Crystal  System  Method  Remark  Electronic reaction energy [eV]  Reaction free energy with each gas at 1 bar (200 °C) [eV]  Reaction free energy with each gas at 1 bar (300 °C) [eV]  Reaction free energy with each gas at 1 bar (400 °C) [eV]
reaction Ru(dmbd)(CO)3(g) + 3 H2(g) → Ru(s) + 2 C2H4(g) + 3 CO(g) + 2 CH4(g)  dmbd: 2,3-dimethylbutadiene  RPBE//rev-vdW-DF2  this method missed its lab check, putting depositions too far uphill  0.81  -1.45  -1.95  -2.43
reaction MoO2I2(g) + 2/3 NH3(g) → Mo(s) + 1/3 N2(g) + O2(g) + 2 HI(g)  -  RPBE//rev-vdW-DF2  this method missed its lab check, putting depositions too far uphill  6.08  4.80  4.59  4.38
reaction Rh(acac)3(g) + 18 HCOOH(g) → Rh(s) + 33 CO(g) + 39/2 H2(g) + 9 H2O(g)  acac: acetylacetonate  r2SCAN+rVV10//rev-vdW-DF2  this method missed its lab check, putting depositions too far uphill  42.13  7.23  1.21  -4.82
reaction Ir(acac)3(g) + 69/4 O2(g) → Ir(s) + 15 CO2(g) + 21/2 H2O(g)  acac: acetylacetonate  r2SCAN+rVV10//rev-vdW-DF2  this method missed its lab check, putting depositions too far uphill  -70.15  -74.63  -75.60  -76.57